Calculated properties

Hf$_{3}$VSe$_{8}$ [No. 166] by LDA → spin polarisation of the electronic states near the Fermi level 55.82 %
La3Pt7Pd2 [R-3m] by PET-OMat-S (machine-learned potential) → C44 42.65 GPa, Poisson's ratio (Voigt–Reuss–Hill average) 0.332, aggregate compressional wave velocity V$_{P}$ 3.874 km s⁻¹, transverse acoustic velocity v$_{T}$ in polycrystalline form 1.942 km s⁻¹, Debye characteristic temperature from elastic data 240.7 K
Cs$_{2}$UO$_{4}$ [No. 65], +2% uniaxial strain along [100] by PBEsol → calculated direct gap E$_{g}$,dir 2.073 eV
LiCaCl3 [Cmc21], +1.12% shear strain between [001] and [010] by HSE06+D3 → calculated bandgap energy 6.8 eV